crystal; symmetry; system; theory; remark; result
Hf2ZrTa3Ti6; No. 65; -; PET-OMat-S (machine-learned potential); -; "isotropic shear modulus μ (Hill approximation) 33.16 GPa; VRH Young's modulus 90.30 GPa; Voigt-Reuss-Hill Poisson ratio ν_VRH 0.362; speed of sound (longitudinal, polycrystalline) 4.040 km s⁻¹; aggregate shear-wave velocity VS 1.880 km s⁻¹; Debye temperature from elastic constants 236.8 K"
Au2CdI4; No. 111; keeping the Ag2CdI4 lattice; DFT-HSE06; -; theoretical band-gap energy 1.9 eV
Ga2Se2Te; No. 166; +0.5% isotropic strain within the (0001) plane; DFT-HSE06; -; density of states N(E) averaged over approximately EF ± 0.2 eV 0.205 states/eV per atom
InGa3As4; Pmm2; -1% biaxial strain in the (010) plane; HISS; -; volume per atom 23 Å3/atom
Zr6Ti4CuAg; No. 139; -; MACE-MPA-0 (machine-learned potential); -; volume per atom 20 Å3/atom
TiPdGeSi; No. 31; -; DFT-r2SCAN; -; lowest zone-centre optic mode frequency (negative when imaginary) 104.7 cm^-1
Ba2CaO3; C2/c; +2.4% shear strain between [001] and [010]; DFT-r2SCAN; without LO-TO splitting; highest Γ-point phonon frequency 565 cm^-1
CsRb2InBr2Cl2; P2/m; -; r²SCAN+rVV10; doubtful: the cell and its end members may not have kept one structure; formation energy referenced to the P2/m phases of CsRb2InBr4 and CsRb2InCl4 15.56 meV per atom
K2YO6I; No. 225; -; DFT-PBEsol; -; volume per atom 14 Å3/atom
HfTaNbAu; No. 216; -; SevenNet-l3i5 (machine-learned potential); -; volume per atom 19 Å3/atom
Ba2N2F; No. 15; -; vdW-DF3-opt2; -; density of states N(E) averaged over approximately EF ± 0.2 eV 0.391 states/eV per atom
LaMnGa; No. 129; -; DFT-PBEsol; not the ground state; "elastic tensor component C13 47.14 GPa; elastic tensor component C33 79.77 GPa; elastic tensor component C44 10.07 GPa; highest spin magnetic moment among all atomic sites 2.559 μ_B; Voigt-Reuss-Hill Poisson ratio ν_VRH 0.350; speed of sound (longitudinal, polycrystalline) 3.584 km s⁻¹"